Simulation summary

Sc9Ti2Ta2C11 in P-1; r²SCAN; density 5.15 g/cm³; energy above competing phases 54 meV/atom; cohesive energy 6.76 eV/atom; states at Fermi level 0.16 per eV per atom
Ca2PbO4 in Fd-3m; r²SCAN; density 5.51 g/cm³; energy above competing phases 86 meV/atom; cohesive energy 4.90 eV/atom
BaCoSi in P4/nmm; r²SCAN; density 4.80 g/cm³; energy above competing phases -21 meV/atom; cohesive energy 4.22 eV/atom; states at Fermi level 0.47 per eV per atom
Nb16Co15Ge16 in I-43m; r²SCAN; density 8.13 g/cm³; energy above competing phases 39 meV/atom; cohesive energy 5.47 eV/atom; states at Fermi level 0.31 per eV per atom
SiSe in Cmc21; vdW-DF-cx; density 3.75 g/cm³; energy above competing phases 39 meV/atom
AlV2O5 in Cmcm; r2SCAN+rVV10; density 4.14 g/cm³; cohesive energy 6.34 eV/atom
MnCoNi3Pt4 in Cm; r²SCAN; density 14.73 g/cm³; energy above competing phases 97 meV/atom; cohesive energy 5.14 eV/atom; states at Fermi level 0.68 per eV per atom
PbBi2O4 in C2; optB86b-vdW; density 8.84 g/cm³
CaGeAs in P4/nmm; r2SCAN+rVV10; density 4.34 g/cm³; energy above competing phases 105 meV/atom; cohesive energy 3.87 eV/atom; states at Fermi level 0.26 per eV per atom
Ag11AuV12F72 in P2/m; r²SCAN; density 4.07 g/cm³; energy above competing phases 16 meV/atom; cohesive energy 4.13 eV/atom
NaW3CN3 in P-3m1; r²SCAN; density 12.40 g/cm³; energy above competing phases -50 meV/atom; cohesive energy 6.39 eV/atom; states at Fermi level 0.07 per eV per atom
MnAu3Sn4 in P-3m1; r²SCAN; density 10.37 g/cm³; energy above competing phases 34 meV/atom; cohesive energy 3.45 eV/atom; states at Fermi level 0.35 per eV per atom